First-principles data

Crystal & Space group & Method & Total magnetic moment per atom [μ_B/atom] \\
\hline
tetragonal NaTlS$_2$ & I$\bar{4}$2d, No. 122 & r2SCAN meta-GGA & 0.00 \\